{"compound": "Ti₄N₅", "space_group": "I4/m, #87", "system": "dilute limit of Na doping", "method": "DFT-r2SCAN", "Na solution energy E_sol [eV]": 0.91, "enthalpy of solution of Na at saturation [eV]": 1.96, "lattice volume change per dissolved sodium atom [Å3]": 10.2}